1. Al adatom on Al-terminated Cmmm Al2Ti(001), ideally cleaved at the most stable terminating plane, a shorter than b: PBEsol + transition-state theory with r2SCAN vibrations (remark: the same calculation in r2SCAN missed its lab check on pure metals' adatoms; this ideal face wouldn't be stable in equilibrium) log10 of the in-plane defect diffusivity perpendicular to [100] in cm²/s at 300 °C -9.5
2. SiH(OH)2–OSiH3 + OH⁻ reaction in water (Si–O cleavage, cluster model of HSQ), 3 extra explicit H2O, [etchant] = 1 M, associative pathway: ωB97M-V/SMD//B3LYP-D4 (remark: this method missed its lab check) ΔGRC relative to isolated reactants (T = 25 °C) -14.8 kJ/mol, Gibbs energy of activation Δ‡G for TS1 measured from the isolated reactants (formation of the Si-O bond, 25 °C) 36.7 kJ/mol, ΔGIM relative to the sum of the isolated reactants (adduct intermediate, T = 25 °C) 5.5 kJ/mol, Gibbs energy of the Si–O cleavage transition state (TS2) at 25 °C measured from the reactants at infinite separation 16.7 kJ/mol, ΔG of the product complex vs. separated reactants (25 °C) -13.0 kJ/mol
3. amorphous Ga-Zn mixed oxide with a molar Ga-to-Zn ratio of 1:2, O atom (bonded to 1 Ga and 3 Zn; to 2 Ga and 1 Zn without the defect; 2.66 Å from the defect) at an O vacancy (charge +2; the missing O was bonded to 2 Ga and 2 Zn; nearest metals Zn at 1.6 Å, Zn at 2.1 Å, Ga at 2.4 Å, Ga at 2.9 Å and Zn at 3.1 Å): LAK on r2SCAN geometries (remark: such values missed their lab check; a learned potential made the glass; includes a lasting rearrangement of the glass) ¹⁷O quadrupolar coupling constant C_Q 2.32 MHz
4. cubic Rh (No. 225), atomic O_ads on the (111) face, unreconstructed, with the A step (close-packed, with a square microfacet), on the vicinal (557) surface with terraces 13.1 Å wide, one O per 8.0 Å of step, with O at the step, in an fcc hollow, bonded to 2 Rh of the terrace and 1 Rh of the step's edge: GGA-PBEsol z − z(unrelaxed step edge) 1.25 Å, signed horizontal distance from the ideal, unrelaxed step edge (downhill positive) -1.57 Å, d_min(O-Rh) 1.99 Å
5. a-InGaZnO4 cooled at a rate of 270 × 10¹² K/s, O atom (bonded to 1 In and 3 Ga; 3.80 Å from the defect) at interstitial H (charge +1; as a hydroxyl; nearest metals Ga at 2.3 Å, Ga at 2.5 Å, In at 3.2 Å, Ga at 3.4 Å and In at 3.5 Å): HSE06 on r2SCAN geometries (remark: such values missed their lab check; a learned potential made the glass; includes a lasting rearrangement of the glass) ¹⁷O quadrupolar coupling constant C_Q -3.45 MHz
6. single aluminum atom adsorbed on the Al-terminated (111) facet of Al2Sc in the C15 structure, lowest-energy termination, no surface reconstruction: RPBE (remark: the same calculation in r2SCAN missed its lab check on pure metals' adatoms) migration barrier 0.68 eV, Arrhenius activation energy for diffusion (formation + migration), stoichiometric material at 300 °C 1.48 eV
7. ZnO (P63mc), interstitial He at the inversion domain boundary of the type IDB* on (10-10), charge 0: r²SCAN (remark: not checked against measurements) E_seg at the most favorable fault site, negative for attraction to the fault -0.282 eV
8. the gas-phase oxidative addition Rh(C2H4)2(acac) + SiH4 → RhH(C2H4)2(SiH3)(acac), acac: acetylacetonate: PBE0-D3(BJ)//ωB97X-D3(BJ) (remark: the same calculation in ωB97M-V missed its lab check on activation energies) enthalpic barrier at 298 K from infinitely separated reactants along the singlet reaction path 18.7 kJ/mol
9. CH3CH2CH2CH2* → CH3CH2CH2CH* + H* on Ru(0001): rev-vdW-DF2 C-H separation at the saddle point for the dissociating bond 1.55 Å, rigid-slab imaginary frequency at the first-order saddle point, given as a positive number 825 cm^-1, net adsorbate charge at the transition state from Bader analysis -0.32 e, ZPE correction to Ea,fwd -0.15 eV
10. bare Mo(110) slab, diethylzinc adsorbed on a full inhibitor layer of aniline (bound by aniline → C6H6N* + ½ H2; 2.6 per nm²), 1.54 nm² of surface per supercell: optB88-vdW//r2SCAN+rVV10 (remark: not checked against measurements; its electronic state is in doubt) molecular adsorption energy (negative if bound) -0.70 eV
11. a free-standing (110) film of 12 cation layers cut from cubic (Fm-3m) ZrO2, bare, held to its symmetry: r2SCAN+rVV10 (remark: not checked against measurements; keeps its phase only while its symmetry is held) γ_surf (mean of both faces) 1.76 J/m², relative energy ΔE referenced to monoclinic P21/c bulk 471.4 meV per cation, energy relative to the most stable structure found for this film 55 meV per cation, size of the vacuum-level shift from one face to the other 0.00 eV
12. gaseous Se(NCO)2⁺, doublet, cation of: bis(isocyanato)selenium: ωB97X-D3(BJ) Se partial atomic charge (Hirshfeld) 0.72 e, least positive Hirshfeld charge on one isocyanato ligand 0.13 e, most positive Hirshfeld charge on one isocyanato ligand 0.15 e, Hirshfeld Nα − Nβ for the Se atom 0.60, lowest Hirshfeld spin population on one isocyanato ligand 0.19, highest Hirshfeld spin population on one isocyanato ligand 0.21
13. gas-phase reaction MoCl5 + C6H5OH → Mo(OC6H5)Cl4 + HCl, second reactant: a molecular model of a phenolic hydroxyl; surface modeled: an oxidised carbon mask, or a resist: transition-state theory with Eckart tunneling on r2SCAN-D4//ωB97X-D3(BJ) (remark: not checked against measurements) log10 of the high-pressure-limit rate constant (cm³ molecule⁻¹ s⁻¹) at 100 °C -15.4, log10 of the high-pressure-limit rate constant (cm³ molecule⁻¹ s⁻¹) at 200 °C -15.5, log10 of the high-pressure-limit rate constant (cm³ molecule⁻¹ s⁻¹) at 300 °C -15.5, log10 of the high-pressure-limit rate constant (cm³ molecule⁻¹ s⁻¹) at 400 °C -15.5
14. clean (100)-oriented TiN surface, reaction Ru(chd)(CO)3 → Ru(chd)(CO)2* + CO* (Ru(chd)(CO)3 = tricarbonyl(1,3-cyclohexadiene)ruthenium) at a full inhibitor layer of acetic acid (bound by AcOH → C2H3O2* + ½ H2; 5.6 per nm²), 1.78 nm² of surface per supercell: optB88-vdW//r2SCAN+rVV10 (remark: not checked against measurements; from a constrained structure, not a true saddle; its electronic state is in doubt) barrier height measured from the adsorbed state 3.63 eV
15. layered hexagonal AlN co-doped with 25 cat% Mg and 12.5 cat% Ta, held flat, wz (0001) in-plane lattice, ε∥ = +1%, 1 SQS, Al30Mg12Ta6N48: DFT-LDA (remark: the same calculation in HSE06 missed its lab check) calculated band gap (counting any defect levels) 0.63 eV
16. one Pb atom on a freestanding ML h-BN membrane with a double-vacancy (DV) defect: r2SCAN+rVV10 (remark: this method missed its lab check) binding strength at the deepest site, measured from the isolated atom (positive if bound) 6.11 eV, ETS − E_free atom for penetration through the sheet -3.68 eV, relative energy of the deepest site (zero: Pb atom in its bulk) -3.00 eV, saddle-point energy for Pb permeation through the sheet, relative to bulk Pb -0.58 eV, most favourable site energy, adatom on the perfect sheet taken as zero -5.58 eV, energy at the through-sheet saddle point with respect to an adatom on the defect-free sheet -3.15 eV
17. hydrogen-covered germanium (111) surface, reaction Ge2H6(g) + H* → GeH3* + GeH4(g) (exchange with a surface group; the molecule's Ge atom gives one of its own H atoms to the leaving group, and takes the surface's) at a surface Ge atom, slab model with a 1.25 nm² lateral cell: ωB97M-V//r2SCAN+rVV10 (remark: not checked against measurements; the saddle covers only part of the step) ΔE‡ (from the adsorbed state) 1.65 eV, transition-state energy relative to the separated reactants 1.37 eV, energy barrier of the reverse surface reaction, from adsorbed products 1.86 eV, Ea,overall incl. desorption (largest energy increase from any state to a later one) 1.65 eV
18. Br adsorbed on clean Ir(111), coverage 5.2 nm⁻², removal of one surface atom as IrBr3(g), periodic surface cell, 0.76 nm² in area: r2SCAN+rVV10 (remark: not checked against measurements; an upper bound) E_removal (easiest site found, any ligands from the surface) 8.74 eV
19. amorphous In-Ga-Zn-O (In:Ga:Zn = 10:1:1), O atom (bonded to 3 In and 1 Zn at 1.95 to 2.23 Å) (the lower in coupling of 2 such), quenched structure 2, no defects: r²SCAN (remark: such values missed their lab check; a learned potential made the glass) ¹⁷O quadrupolar coupling constant C_Q -2.16 MHz, EFG asymmetry parameter η 0.24
20. amorphous In-Ga-Zn oxide (In:Ga:Zn = 4:2:3), O atom (bonded to 1 In, 2 Ga and 1 Zn; 2.89 Å from the defect) at an O vacancy (charge +2; the missing O was bonded to 2 In, 1 Ga and 1 Zn; nearest metals Ga at 2.1 Å, In at 2.4 Å, In at 2.5 Å, Zn at 2.7 Å and In at 3.0 Å): r²SCAN (remark: not checked against measurements; a learned potential made the glass; without the cell's charged background, about 0.2 eV higher per unit of positive charge; with the core hole its sign may differ) initial-state contribution to the O 1s binding energy shift from the average over O atoms in the defect-free film 0.52 eV, initial-state contribution to the O 1s binding energy shift, referenced to the same atom with no defect present 0.37 eV
21. Si dangling bond backed by three Si atoms near the interface of SiO2 on Si0.75Ge0.25(001) under strain to Si, 0.8 Å into the Si0.75Ge0.25 from interface 2, total charge 0, reaction: Si-H → bare Si + H in a nearby bond: HISS + transition-state theory with a kT/h prefactor (remark: one path at one site in one model; more than one step, with one saddle converged; the same calculation in HSE06 missed its lab check) log10 of the ZPE-corrected forward rate constant in s⁻¹ at 125 °C -20.9, log10 of the ZPE-corrected forward rate constant in s⁻¹ at 400 °C -6.9
22. regular-density glassy SiO2 (structure created by bond switching), reaction Si-O + H2O → Si-OH + H-O of one molecule with one Si-O bond, for one representative 1.61 Å Si–O bond, attacked Si coordinated by 4 O, leaving O by 2 Si, Si–O–Si angle 166°: r2SCAN+rVV10 (remark: the glass is a bond-switching model; the highest of 2 saddles; the attacked bond doesn't fully break; a higher saddle may lie on the way) calculated electronic gap of the cell at k = 0 in the transition state (TS) 5.84 eV
23. the gas-phase protolysis CoCp2 + N2H4 → Co(NH2NH)Cp + CpH: transition-state theory with Eckart tunneling on ωB97M-V//ωB97X-D3(BJ) (remark: this method missed its lab check on rates) log10 of the fraction of collisions leading to reaction at 100 °C (high-pressure limit) -22.3, log10 of the fraction of collisions leading to reaction at 200 °C (high-pressure limit) -18.6, log10 of the fraction of collisions leading to reaction at 300 °C (high-pressure limit) -16.2, log10 of the fraction of collisions leading to reaction at 400 °C (high-pressure limit) -14.5
24. amorphous Al2O3 with 7.2 OH per nm², trimethylaluminium adsorbed on a full inhibitor layer of bis(dimethylamino)dimethylsilane (bound by SiMe2(NMe2)2 + H* → SiC4H12N* + C2H7N; 1.8 per nm²), 1.11 nm² cell: transition-state theory on r2SCAN+rVV10 (remark: not checked against measurements; one patch of a glass that a learned potential made; the slab has a lower form; with estimated vibrations) activation energy for molecular desorption from the Arrhenius equation at 250 °C 1.67 eV, log10(ν_des / s⁻¹) for desorption of the intact molecule at 250 °C 19.9, 150 °C rate constant for desorption as the intact molecule, as log10(k/s⁻¹) 0.0, 250 °C rate constant for desorption as the intact molecule, as log10(k/s⁻¹) 3.8, 350 °C rate constant for desorption as the intact molecule, as log10(k/s⁻¹) 6.4